platinum (I4/mmm); LDA; density of electronic states g(E) within roughly 0.2 eV on either side of the Fermi level 1.074 states/eV per atom; Fermi velocity averaged over the Fermi surface 6.780 10⁵ m/s
Ta3Nb4 (I4/mmm); HSEsol; density of electronic states g(E) within roughly 0.2 eV on either side of the Fermi level 1.101 states/eV per atom
AuGePSe (R3m); GGA-PBEsol; density of electronic states g(E) within roughly 0.2 eV on either side of the Fermi level 0.229 states/eV per atom; Fermi velocity averaged over the Fermi surface 4.560 10⁵ m/s
NbGa (Cmcm), -0.5% biaxial strain in the (010) plane; HSEsol (remark: doubtful: the average over energy may be far from the value at the Fermi level itself, and can even change the other way); density of electronic states g(E) within roughly 0.2 eV on either side of the Fermi level 0.186 states/eV per atom
L10 VPt, +3% biaxial strain in the (100) plane; GGA-PBEsol; density of electronic states g(E) within roughly 0.2 eV on either side of the Fermi level 0.763 states/eV per atom; Fermi velocity averaged over the Fermi surface 4.327 10⁵ m/s; E_strain 44.67 meV atom⁻¹; half-trace of the in-plane stress tensor (compression negative) 16.53 GPa
As3Se2 (R-3m); r²SCAN (remark: doubtful: it relaxed to a cell whose proportions differ from the given one's by over 8%); density of electronic states g(E) within roughly 0.2 eV on either side of the Fermi level 0.420 states/eV per atom
BaPtGa (P-6m2); HSEsol+SOC; density of electronic states g(E) within roughly 0.2 eV on either side of the Fermi level 0.590 states/eV per atom; Fermi velocity averaged over the Fermi surface 5.126 10⁵ m/s
titanium(IV) sulfide (P42/mnm), at 6 GPa; r²SCAN; density of electronic states g(E) within roughly 0.2 eV on either side of the Fermi level 0.103 states/eV per atom
3R-tantalum(IV) sulfide, -2% uniaxial strain along [0001]; optB88-vdW; density of electronic states g(E) within roughly 0.2 eV on either side of the Fermi level 0.807 states/eV per atom; Fermi velocity averaged over the Fermi surface 2.540 10⁵ m/s; E_strain 1.537 meV atom⁻¹; longitudinal stress in uniaxial tension (+) or compression (−) -1.307 GPa
tin monoselenide (I4/mmm), at 2 GPa; LDA; density of electronic states g(E) within roughly 0.2 eV on either side of the Fermi level 0.185 states/eV per atom; Fermi velocity averaged over the Fermi surface 5.153 10⁵ m/s
Hf3TiN4 (Cmmm); GGA-PBEsol; density of electronic states g(E) within roughly 0.2 eV on either side of the Fermi level 0.365 states/eV per atom
V2Mo (P-3m1); SCAN; density of electronic states g(E) within roughly 0.2 eV on either side of the Fermi level 1.089 states/eV per atom; Fermi velocity averaged over the Fermi surface 3.502 10⁵ m/s
YCoSi (P4/nmm); LDA (VWN); density of electronic states g(E) within roughly 0.2 eV on either side of the Fermi level 0.990 states/eV per atom; highest spin moment of any atom 0.000 μB
PtSnTe3S (P3m1), +1% uniaxial strain along [11-20]; rVV10; density of electronic states g(E) within roughly 0.2 eV on either side of the Fermi level 0.518 states/eV per atom; E_strain 0.346 meV atom⁻¹; longitudinal stress in uniaxial tension (+) or compression (−) 0.517 GPa
PdSiGe (Pmn21); OFR2; density of electronic states g(E) within roughly 0.2 eV on either side of the Fermi level 0.345 states/eV per atom
EuCuGe3 (I4mm); HSE12s; density of electronic states g(E) within roughly 0.2 eV on either side of the Fermi level 0.199 states/eV per atom; spin polarization near the Fermi level 8.29 %; highest spin moment of any atom 7.008 μB
Sc2AgGa3 (Pmm2); GGA-PBEsol; density of electronic states g(E) within roughly 0.2 eV on either side of the Fermi level 0.566 states/eV per atom; G_Hill 57.44 GPa; Young's modulus (Voigt–Reuss–Hill average) 143.1 GPa; Poisson's ratio νH in the Hill approximation 0.246; longitudinal sound velocity vl (polycrystalline) 5.153 km s⁻¹; aggregate shear-wave velocity VS 2.991 km s⁻¹
ScPo (P63/mmc); HSE; density of electronic states g(E) within roughly 0.2 eV on either side of the Fermi level 0.533 states/eV per atom
HfTiPd2W2 (Imm2), +2.25% uniaxial strain along [010], other dimensions held; GGA-PBEsol; density of electronic states g(E) within roughly 0.2 eV on either side of the Fermi level 1.131 states/eV per atom; E_strain 8.879 meV atom⁻¹; longitudinal stress in uniaxial tension (+) or compression (−) 7.002 GPa
MgMoAu2 (P4/mmm), on the lattice of MgMoIr2; HISS; density of electronic states g(E) within roughly 0.2 eV on either side of the Fermi level 0.303 states/eV per atom; Fermi velocity averaged over the Fermi surface 7.457 10⁵ m/s
ScAuGe (P63mc), +1% uniaxial strain along [11-20], other dimensions held; r²SCAN; density of electronic states g(E) within roughly 0.2 eV on either side of the Fermi level 0.316 states/eV per atom; E_strain 1.139 meV atom⁻¹; longitudinal stress in uniaxial tension (+) or compression (−) 1.931 GPa
Y2AgSi (Fm-3m); rSCAN; density of electronic states g(E) within roughly 0.2 eV on either side of the Fermi level 0.731 states/eV per atom; Fermi velocity averaged over the Fermi surface 3.104 10⁵ m/s
HfSnS2Se2 (Cm), -4.5% uniaxial strain along [001], other dimensions held; GAM; density of electronic states g(E) within roughly 0.2 eV on either side of the Fermi level 0.088 states/eV per atom
Ta2CrFe (P4/mmm); r2SCAN+SOC; density of electronic states g(E) within roughly 0.2 eV on either side of the Fermi level 0.627 states/eV per atom; highest spin moment of any atom 1.470 μB; magnitude of the largest atomic orbital magnetic moment 0.049 μB